First-principles data

amorphous phase of In-Ga-Zn-O with 1:3:6 cation stoichiometry, O atom (bonded to 4 Zn; 2.99 Å from the defect) at interstitial H (charge -1; as H on metal; nearest metals Zn at 1.7 Å, Zn at 1.7 Å, Ga at 2.6 Å, Zn at 2.7 Å and Ga at 3.0 Å) / r²SCAN (remark: not checked against measurements; a learned potential made the glass; usually not the lowest form at this charge; without the cell's charged background, about 0.2 eV higher per unit of positive charge; with the core hole its sign may differ) / initial-state O 1s binding energy relative to the average for oxygen in the defect-free film -0.34 eV / initial-state O 1s core-level binding energy shift relative to the same atom in the defect-free structure -0.15 eV
the second transition state in the aqueous cleavage of the Al-O bond of Al(OH)2(H2O)-OSi(OH)3 (a cluster model of a silicate of Al) by oxalic acid, 3 further explicit waters, etchant at 1 mol/L, a path on which the metal first binds the new group; at this point: Al-O forms / B3LYP-D4/C-PCM / aluminum–oxygen separation along the bond to the leaving group 1.741 Å / imaginary frequency magnitude 71 cm⁻¹ / d(Al–O) of the forming bond 2.986 Å / angle between the incoming and leaving groups at the reaction center 78 deg
HF adsorbed at 1.1 nm⁻² on fluorinated bixbyite In2O3(111) bearing 3.4 bridge-bonded F per nm², surface unit cell of 1.78 nm² / r2SCAN+rVV10 (remark: a rebuilt layer, which a real surface needn't reach; from a provisional projection) / mean ICOHP per H-O bond, added H with 1 O neighbors -9.21 eV / mean BO(H–O) by ICOBI, added H bonded to 1 O 0.75
Dy2O3 in Ia-3, Sn on Dy's site, on the 8a site with 6 O neighbours at a mean 2.28 Å, with the pure elements as reservoirs / rev-vdW-DF2 with HSE06 band edges (remark: the guest's 4f shell is frozen; not checked against measurements) / ΔH_f (E_F = E_VBM + E_g/2) 4.75 eV / stable charge state q at midgap E_F 1 e
CCHCHCHO + O → CCHCCHO + OH reaction with all species adsorbed on Mo(321) / rev-vdW-DF2 (remark: this method missed its lab check) / activation barrier from reactants adsorbed at infinite separation 1.71 eV
Ge–Sn bond oxidation in Ge(OH)3-SnH3 (GeSn model cluster) by aqueous HO2⁻, 1 M etchant, +3 explicit H2O, multi-step oxidation / ωB97M-V/C-PCM//B3LYP-D4 (remark: this method missed its lab check; the change with temperature is unreliable) / log10 of the Eyring rate constant per bond (s⁻¹) at 80 °C and 1 M etchant 5.1
Al(CH3)3 on Cu(111) / rev-vdW-DF2 / ΔE_ZPE,ads -0.01 eV / net adsorbate charge (Bader partitioning of the electron density) 0.05 e / Δφ on adsorption at 0.9 nm² per adsorbate -0.18 eV / largest harmonic frequency of the adsorbed species 3002 cm⁻¹
amorphous Si3N4 with 4.3 NH2 and 4.3 NH per 100 Å² of surface, benzenethiol adsorbed, at a gas pressure of 10 Pa, in a 1.16 nm² simulation cell / transition-state theory on HSE06-D3(BJ)//r2SCAN+rVV10 (remark: not checked against measurements; one patch of a glass that a learned potential made; the slab has a lower form) / log10 of the equilibrium site occupancy (fraction of sites) by the intact molecule at 250 °C, neglecting reactions -4.6
Ru_i in amorphous ZrO2, charge state q = +2, electron chemical potential at midgap, average over the cells' most stable sites / HSE06 on r2SCAN geometries (remark: not checked against measurements; a learned potential made the glass) / solution energy with a gas-phase Ru atom as reference -4.55 eV
amorphous phase of In-Ga-Zn-O with 2:1:1 cation stoichiometry, O atom (bonded to 3 In; 2.65 Å from the defect) at interstitial H (charge -1; as a hydroxyl; nearest metals Ga at 2.3 Å, Zn at 2.5 Å, In at 2.7 Å, In at 2.8 Å and Zn at 2.8 Å) / LAK on r2SCAN geometries (remark: such values missed their lab check; a learned potential made the glass; it may ionize in a larger cell; metals trap two of the electrons, and in HSE06 such forms are almost never as stable as charge +1; includes a lasting rearrangement of the glass) / ¹⁷O NMR quadrupolar coupling parameter C_Q 4.08 MHz
SiBr2Cl2/MoSi2(10-11) (hexagonal phase, Si termination) / rev-vdW-DF2 (remark: this method missed its lab check on binding energies) / ΔG_ads (harmonic approximation, 200 °C, 10 Pa) 0.80 eV / ΔG_ads (harmonic approximation, 300 °C, 10 Pa) 1.06 eV / ΔG_ads (harmonic approximation, 400 °C, 10 Pa) 1.31 eV
amorphous InZnO_x (In/Zn = 1/2), In atom (neighbours O at 2.12, 2.13, 2.13, 2.15 and 2.16 Å; nearest metal Zn at 2.93 Å; 2.58 Å from the defect) at an O vacancy (charge +1; the missing O was bonded to 2 In and 2 Zn; nearest metals Zn at 2.1 Å, Zn at 2.2 Å, In at 2.3 Å, In at 2.6 Å and Zn at 3.3 Å) / HSE06 on r2SCAN geometries (remark: a learned potential made the glass; it may ionize in a larger cell; this form is never the stable one in HSE06) / s-channel spin population in the atom's projector augmented-wave sphere 0.002 electrons / p-projected spin density integrated over the atomic PAW sphere 0.001 electrons / atomic d spin population ρ_d within the PAW radius 0.000 electrons